1. RbI(100) (Fm-3m)/BiGaO3(001) (Pcca): r²SCAN+rVV10 with HSE06 band edges valence band discontinuity ΔE_v (positive if higher in RbI) 0.231 eV, conduction band discontinuity ΔE_c (positive if higher in RbI) 1.90 eV
2. P63mc CdBr2(0001) [4H polytype] on P21/m PbTi3O7(001): r²SCAN+rVV10 with HSE06 band edges valence band discontinuity ΔE_v (positive if higher in CdBr2) -1.16 eV, conduction band discontinuity ΔE_c (positive if higher in CdBr2) -0.564 eV
3. MgO(100) (Fm-3m)/RuP2(101) (Pnnm): r²SCAN+rVV10 with HSE06 band edges valence band discontinuity ΔE_v (positive if higher in MgO) -2.21 eV, conduction band discontinuity ΔE_c (positive if higher in MgO) 3.44 eV
4. BN(0001) (P63/mmc)/TmOI(001) (P4/nmm): r²SCAN+rVV10 with HSE06 band edges (remark: 4f levels left out) valence band discontinuity ΔE_v (positive if higher in BN) -0.0136 eV, conduction band discontinuity ΔE_c (positive if higher in BN) 1.49 eV
5. Pnma BaCO3(100) on C2/c CaAl4O7(100): r²SCAN+rVV10 with HSE06 band edges valence band discontinuity ΔE_v (positive if higher in BaCO3) -0.556 eV, conduction band discontinuity ΔE_c (positive if higher in BaCO3) -0.171 eV
6. BeSiN2(010) (Pna21)/SnO2(100) (P42/mnm), lattice match 2: r²SCAN+rVV10 with HSE06 band edges valence band discontinuity ΔE_v (positive if higher in BeSiN2) 1.11 eV, conduction band discontinuity ΔE_c (positive if higher in BeSiN2) 4.76 eV
7. P42/ncm AuBr(001) on P21/c ZrO2(111): r²SCAN+rVV10 with HSE06 band edges valence band discontinuity ΔE_v (positive if higher in AuBr) 1.80 eV, conduction band discontinuity ΔE_c (positive if higher in AuBr) -0.898 eV
8. BN(0001) (P63/mmc)/BAs(110) (F-43m), lattice match 3: r²SCAN+rVV10 with HSE06 band edges valence band discontinuity ΔE_v (positive if higher in BN) -1.38 eV, conduction band discontinuity ΔE_c (positive if higher in BN) 2.38 eV
9. CdS(11-20) (P63mc)/NdNbO4(110) (C2/c): r²SCAN+rVV10 with HSE06 band edges (remark: 4f levels left out) valence band discontinuity ΔE_v (positive if higher in CdS) 0.378 eV, conduction band discontinuity ΔE_c (positive if higher in CdS) -2.62 eV
10. Xe(111) (Fm-3m)/CaMg2As2(0001) (P-3m1): r²SCAN+rVV10 with HSE06 band edges valence band discontinuity ΔE_v (positive if higher in Xe) -4.88 eV, conduction band discontinuity ΔE_c (positive if higher in Xe) 0.251 eV
11. R-3c AlF3(01-12) on P42/mnm MgF2(100): r²SCAN+rVV10 with HSE06 band edges valence band discontinuity ΔE_v (positive if higher in AlF3) -0.000267 eV, conduction band discontinuity ΔE_c (positive if higher in AlF3) 1.11 eV
12. WS2(0001) (P63/mmc)/CuSbS2(001) (Pnma): r²SCAN+rVV10 with HSE06 band edges valence band discontinuity ΔE_v (positive if higher in WS2) -0.166 eV, conduction band discontinuity ΔE_c (positive if higher in WS2) -0.302 eV
13. ZnSe(110) (F-43m)/Ba3As14(010) (P21/c), lattice match 2: r²SCAN+rVV10 with HSE06 band edges valence band discontinuity ΔE_v (positive if higher in ZnSe) -0.131 eV, conduction band discontinuity ΔE_c (positive if higher in ZnSe) 0.452 eV
14. SiO2(10-10) (P3221)/BiAlO3(11-20) (R3c): r²SCAN+rVV10 with HSE06 band edges valence band discontinuity ΔE_v (positive if higher in SiO2) -1.59 eV, conduction band discontinuity ΔE_c (positive if higher in SiO2) 2.60 eV
15. LaCrO3(110) (Pnma)/WSe2(0001) (P63/mmc): r²SCAN+rVV10 with HSE06 band edges valence band discontinuity ΔE_v (positive if higher in LaCrO3) -0.865 eV, conduction band discontinuity ΔE_c (positive if higher in LaCrO3) 2.13 eV
16. RbCl(100) (Fm-3m)/InGaSb2(100) (P-4m2) [zincblende (110)], lattice match 3: r²SCAN+rVV10 with HSE06 band edges valence band discontinuity ΔE_v (positive if higher in RbCl) -3.67 eV, conduction band discontinuity ΔE_c (positive if higher in RbCl) 2.51 eV
17. AlAs(110) (F-43m)/Ge(110) (Fd-3m): r²SCAN+rVV10 with HSE06 band edges valence band discontinuity ΔE_v (positive if higher in AlAs) -1.29 eV, conduction band discontinuity ΔE_c (positive if higher in AlAs) 0.0192 eV; vs experiment: the interface of Ge with AlAs: valence band offset = 0.93 eV (Ge's edge is the higher, 300 K), conduction band offset = 0.55 eV (AlAs's edge is the higher, 300 K)
18. P-3m1 HfSe2(0001) on Cmcm Al2TiO5(010), fit 3: r²SCAN+rVV10 with HSE06 band edges valence band discontinuity ΔE_v (positive if higher in HfSe2) 3.14 eV, conduction band discontinuity ΔE_c (positive if higher in HfSe2) -0.582 eV
19. MoO3(100) (Pnma)/KCl(110) (Fm-3m): r²SCAN+rVV10 with HSE06 band edges valence band discontinuity ΔE_v (positive if higher in MoO3) -1.80 eV, conduction band discontinuity ΔE_c (positive if higher in MoO3) -5.19 eV
20. KYS2(0001) (R-3m)/TlErS2(0001) (R-3m): r²SCAN+rVV10 with HSE06 band edges (remark: 4f levels left out) valence band discontinuity ΔE_v (positive if higher in KYS2) -1.21 eV, conduction band discontinuity ΔE_c (positive if higher in KYS2) 0.234 eV
21. F-43m CuI(110) on F-43m InP(110): r²SCAN+rVV10 with HSE06 band edges valence band discontinuity ΔE_v (positive if higher in CuI) 0.124 eV, conduction band discontinuity ΔE_c (positive if higher in CuI) 1.30 eV
22. SrF2(110) (Fm-3m)/BaSnO3(110) (Pm-3m): r²SCAN+rVV10 with HSE06 band edges valence band discontinuity ΔE_v (positive if higher in SrF2) -2.13 eV, conduction band discontinuity ΔE_c (positive if higher in SrF2) 4.35 eV
23. BaO2(001) (I4/mmm)/SiGe(110) (F-43m): r²SCAN+rVV10 with HSE06 band edges valence band discontinuity ΔE_v (positive if higher in BaO2) -0.696 eV, conduction band discontinuity ΔE_c (positive if higher in BaO2) 2.15 eV
24. Pbcm PbO(100) on R-3m MgB9N(10-11), fit 2: r²SCAN+rVV10 with HSE06 band edges valence band discontinuity ΔE_v (positive if higher in PbO) -0.805 eV, conduction band discontinuity ΔE_c (positive if higher in PbO) -0.259 eV